cubic LaFeF₆ (001) surface (Fm-3m, cubic), t_film = 4.3 Å; EV93; conduction band minimum below the vacuum level 4.86 eV
Cr4InAlC2 (P-6m2); PBEsol+DMFT; long-time d-shell moment in the paramagnet (maximum over sites) 0.403 μB; largest unscreened (instantaneous) d-shell local moment 1.971 μB
hexagonal La₂Pt₃Sn (P6₃/mmc, hexagonal), In(Sn) defect, 1 out of 6; DFT (r2SCAN); a-axis lattice constant 4.546 Å; c-axis lattice parameter 16.28 Å; average bond length at the dopant site (3 nearest neighbors) 2.620 Å; change in cell volume per atom -0.084 %
trigonal Zr₂TiS₂Se₄ (P3m1, trigonal), Ta(Zr) defect (next to 6 Se), 1 out of 8; PET-MAD-S 1.6+D3(BJ) (machine-learned potential); substitution energy E_sub 1.83 eV